First-principles data

Within hybrid DFT (HSE06), the complex formed by Si on the Hf site and interstitial O in baddeleyite-type hafnium dioxide (remark: some electrons of Si_Hf–O_i(-4) may be the host's own; Si_Hf–O_i(-4) may not be converged) is found to have a total magnetic moment in charge state -4 of 0 μ_B.
The complex formed by Ga on the Si site and a C vacancy in 4H-silicon carbide (space group No. 186) was studied in hybrid DFT (HSE06), where its total magnetic moment in charge state +1 equals 0 μ_B, its total magnetic moment in charge state 0 equals 1 μ_B and its total magnetic moment in charge state -1 equals 0 μ_B.